| Formula | Space group | System | Theory | Remark | Core-level Sc 2p binding-energy shift (relative to Sc on Hf's site at charge -1) [eV] | Initial-state part of the Sc 2p shift (relative to Sc on Hf's site at charge -1) [eV] | Final-state (screening) part of the Sc 2p shift (relative to Sc on Hf's site at charge -1) [eV] |
|---|---|---|---|---|---|---|---|
| monoclinic HfO2 | P21/c | Sc on Hf's site next to interstitial H, charge 0, atom: Sc with 7 O at 2.10 to 2.21 Å and 1 H at 2.23 Å, part of the defect | r2SCAN ΔSCF | such values missed their lab check, which had only other elements | 0.34 | 0.35 | -0.01 |